First-principles data

According to rigid-ion Morse (force field), geikielite (magnesium titanate) (-2% biaxial strain in the (0001) plane) has a strain energy of 10.95 meV per atom and a half-trace of the in-plane stress tensor (compression negative) of -8.530 GPa.
According to DFT-PBEsol, In2Ga5N7 in I-4m2 (+0.8% biaxial strain in the (001) plane) has a strain energy of 0.996 meV per atom and a half-trace of the in-plane stress tensor (compression negative) of 1.674 GPa.
According to MACE-MPA-0 (machine-learned potential), the Ba-Pb compound BaPb in Cmcm (+0.8% biaxial strain in the (001) plane) has a strain energy of 0.840 meV per atom and a half-trace of the in-plane stress tensor (compression negative) of 0.390 GPa.
At the PBEsol+D3 level, MgZnSe2 in P3m1 (+2.25% uniaxial strain along [0001]) shows a strain energy of 2.513 meV per atom and a stress along the uniaxial loading direction (positive for tension) of 1.641 GPa.
At the DFT-PBE level, Ge1 O7 Si1 Y2 in Cm (+3% uniaxial strain along [001], other dimensions held) shows a strain energy of 6.464 meV per atom and a stress along the uniaxial loading direction (positive for tension) of 5.153 GPa.
According to DFT-PBEsol, RuAl2 in I4/mmm (-0.5% biaxial strain in the (001) plane) has a strain energy of 0.805 meV per atom and a half-trace of the in-plane stress tensor (compression negative) of -1.681 GPa.
At the DFT-PBEsol level, CaMgFeH6 (calcium magnesium iron hydride) in F-43m (+1.5% biaxial strain in the (110) plane, other dimensions held) shows a strain energy of 1.374 meV per atom and a half-trace of the in-plane stress tensor (compression negative) of 2.446 GPa.
According to DFT-PBEsol, In2GaAlO6 (indium gallium aluminum oxide) in R3 (-0.75% uniaxial strain along [1-100]) has a strain energy of 0.529 meV per atom and a stress along the uniaxial loading direction (positive for tension) of -1.954 GPa.
At the CHGNet 0.3.0 (machine-learned potential) level, α-Ti3C2Si (-0.8% biaxial strain in the (0001) plane) shows a strain energy of 0.975 meV per atom and a half-trace of the in-plane stress tensor (compression negative) of -1.696 GPa.
According to PET-MAD-S 1.6 (machine-learned potential), a 2D form of ordered W0.25Mo0.75O3 (-2% biaxial strain in its plane) has a strain energy of 8.793 meV per atom and a mean in-plane stress (σ_xx + σ_yy)/2 (negative in compression) of -4.026 N/m.
According to PET-OMat-S+D3(BJ) (machine-learned potential), Mo2 S7 Se1 W2 in Cm (+2.4% biaxial strain in the (100) plane) has a strain energy of 16.11 meV per atom and a half-trace of the in-plane stress tensor (compression negative) of 5.847 GPa.
At the PBE+D3(BJ) level, TiVCl6 (titanium vanadium chloride) in P-31m (-1.6% uniaxial strain along [0001]) (remark: doubtful) shows a strain energy of 1.824 meV per atom.
According to PET-OMat-S (machine-learned potential), Mo4GaTe8 in F-43m (-1% biaxial strain in the (001) plane) has a strain energy of 2.058 meV per atom and a half-trace of the in-plane stress tensor (compression negative) of -1.347 GPa.
According to EAM (force field), the W-Mo compound W6Mo in R-3 (+4.5% biaxial strain in the (0001) plane, other dimensions held) has a strain energy of 125.3 meV per atom and a half-trace of the in-plane stress tensor (compression negative) of 25.38 GPa.
According to DFT (LDA), ordered In0.75Ga0.25Se in P3m1 (-0.5% uniaxial strain along [0001]) has a strain energy of 0.107 meV per atom and a stress along the uniaxial loading direction (positive for tension) of -0.176 GPa.
At the TPSS level, InAlSb2 in P-4m2 (-2.25% biaxial strain in the (001) plane) shows a strain energy of 7.725 meV per atom and a half-trace of the in-plane stress tensor (compression negative) of -1.639 GPa.